Computed values

the La-Pt-Zn compound LaPt4Zn (#216) was studied in r2SCAN meta-GGA, where its smallest platinum–platinum separation d_min equals 2.67 Å, its distance between the nearest platinum and zinc atoms equals 3.15 Å and its distance between the nearest lanthanum and platinum atoms equals 3.16 Å.
C11H12Br2N2Pd (#2) was studied in r²SCAN+rVV10, where its distance between the nearest hydrogen and carbon atoms equals 1.08 Å, its distance between the nearest nitrogen and carbon atoms equals 1.33 Å, its smallest carbon–carbon separation d_min equals 1.37 Å, its distance between the nearest palladium and carbon atoms equals 1.94 Å and its distance between the nearest palladium and bromine atoms equals 2.46 Å.
Within r2SCAN meta-GGA, the Ho-Tl compound Ho5Tl3 (#140) is found to have a smallest thallium–thallium separation d_min of 3.04 Å and a distance between the nearest holmium and thallium atoms of 3.10 Å.
the Ir-Pt compound IrPt4 (#166) was studied in r2SCAN meta-GGA, where its distance between the nearest iridium and platinum atoms equals 2.72 Å and its smallest platinum–platinum separation d_min equals 2.78 Å.
cesium rubidium phosphide (Cs2RbP2) (#15) was studied in r²SCAN+rVV10, where its smallest phosphorus–phosphorus separation d_min equals 2.15 Å, its distance between the nearest rubidium and phosphorus atoms equals 3.49 Å and its distance between the nearest cesium and phosphorus atoms equals 3.57 Å.
Rb2VOF5 (#107) was studied in r2SCAN meta-GGA, where its distance between the nearest vanadium and oxygen atoms equals 1.61 Å, its distance between the nearest vanadium and fluorine atoms equals 1.84 Å and its distance between the nearest rubidium and fluorine atoms equals 2.99 Å.
Within r2SCAN meta-GGA, the Rh-Ti-Sn compound Rh2TiSn (#139) is found to have a distance between the nearest rhodium and tin atoms of 2.75 Å and a distance between the nearest rhodium and titanium atoms of 2.75 Å.
K2N2SO5 (Pnma) was studied in r2SCAN meta-GGA, where its distance between the nearest nitrogen and oxygen atoms equals 1.28 Å, its smallest nitrogen–nitrogen separation d_min equals 1.29 Å, its distance between the nearest sulfur and oxygen atoms equals 1.45 Å and its distance between the nearest potassium and oxygen atoms equals 2.83 Å.
neodymium antimonide (Nd5Sb3) (#193) was studied in r²SCAN+rVV10, where its distance between the nearest neodymium and antimony atoms equals 3.15 Å and its smallest neodymium–neodymium separation d_min equals 3.24 Å.
thallium silver uranium bromide (Tl2AgUBr8) (#10) was studied in r²SCAN+U, where its distance between the nearest silver and bromine atoms equals 2.51 Å, its distance between the nearest uranium and bromine atoms equals 2.70 Å and its distance between the nearest thallium and bromine atoms equals 3.13 Å.
Within r2SCAN meta-GGA, strontium ruthenium gallium boride (SrRu2Ga2B) (#123) is found to have a distance between the nearest ruthenium and boron atoms of 2.10 Å, a distance between the nearest ruthenium and gallium atoms of 2.56 Å and a distance between the nearest strontium and boron atoms of 2.84 Å.
Pt2Te2Se (#166) was studied in r²SCAN+rVV10, where its distance between the nearest platinum and tellurium atoms equals 2.59 Å and its distance between the nearest platinum and selenium atoms equals 2.60 Å.
Within r2SCAN meta-GGA, manganese zinc nitride (Mn2ZnN) (#12) is found to have a distance between the nearest manganese and nitrogen atoms of 1.98 Å and a distance between the nearest manganese and zinc atoms of 2.69 Å.
Within r2SCAN meta-GGA, sodium gallium vanadium oxide (NaGa2VO6) (#15) is found to have a distance between the nearest vanadium and oxygen atoms of 1.70 Å, a distance between the nearest gallium and oxygen atoms of 1.85 Å and a distance between the nearest sodium and oxygen atoms of 2.39 Å.
Within r2SCAN meta-GGA, the Y-Cu-Zn compound Y2Cu2Zn (#71) is found to have a smallest copper–copper separation d_min of 2.52 Å, a distance between the nearest copper and zinc atoms of 2.59 Å and a distance between the nearest yttrium and copper atoms of 2.90 Å.
LuScO3 (P63/mmc) was studied in r2SCAN meta-GGA, where its distance between the nearest scandium and oxygen atoms equals 2.03 Å and its distance between the nearest lutetium and oxygen atoms equals 2.26 Å.
Within r2SCAN meta-GGA, calcium yttrium hafnium phosphide (CaY2HfP4) (#10) is found to have a distance between the nearest hafnium and phosphorus atoms of 2.68 Å, a distance between the nearest yttrium and phosphorus atoms of 2.77 Å and a distance between the nearest calcium and phosphorus atoms of 2.80 Å.
Within r2SCAN meta-GGA, the Ca-Ni-Al compound Ca2NiAl3 (#166) is found to have a distance between the nearest nickel and aluminum atoms of 2.72 Å and a distance between the nearest calcium and aluminum atoms of 3.17 Å.
Within r2SCAN meta-GGA, the Rh-Au-Ga compound Rh6AuGa5 (#65) is found to have a distance between the nearest rhodium and gallium atoms of 2.54 Å and a distance between the nearest rhodium and gold atoms of 2.69 Å.
the Ba-Pt-Cu-Au compound Ba6PtCuAu2 (#146) was studied in r2SCAN meta-GGA, where its distance between the nearest barium and platinum atoms equals 3.15 Å, its distance between the nearest barium and gold atoms equals 3.29 Å and its distance between the nearest barium and copper atoms equals 3.32 Å.
Within r2SCAN meta-GGA, ordered BaSn0.5Ge0.5 (#38) is found to have a distance between the nearest tin and germanium atoms of 2.82 Å, a distance between the nearest barium and germanium atoms of 3.55 Å and a distance between the nearest barium and tin atoms of 3.58 Å.
ordered Ni3Sn0.5Ge0.5 (#123) was studied in r2SCAN meta-GGA, where its distance between the nearest nickel and germanium atoms equals 2.48 Å, its smallest nickel–nickel separation d_min equals 2.48 Å and its distance between the nearest nickel and tin atoms equals 2.56 Å.
Nb6VIn (Pm-3) was studied in r2SCAN meta-GGA, where its smallest niobium–niobium separation d_min equals 2.52 Å, its distance between the nearest niobium and vanadium atoms equals 2.91 Å and its distance between the nearest niobium and indium atoms equals 2.95 Å.
CsEuPSe4 (#11) was studied in r²SCAN+rVV10, where its distance between the nearest phosphorus and selenium atoms equals 2.19 Å, its distance between the nearest europium and selenium atoms equals 3.07 Å and its distance between the nearest cesium and selenium atoms equals 3.57 Å.